formula & symmetry & theory & field gradient Vzz (Ru) [×10²¹ V/m²] & field gradient's asymmetry (Ru) & quadrupole coupling size (Ru) [MHz] & highest NQR line (Ru) [MHz] & field gradient Vzz (Cu) [×10²¹ V/m²] & field gradient's asymmetry (Cu) \\
\hline
lanthanum ruthenium copper germanide La3Ru2Cu2Ge4 & Immm & r²SCAN & 7.28 & 0.07 & 81.0 & 24.3 & 6.21 & 0.31 \\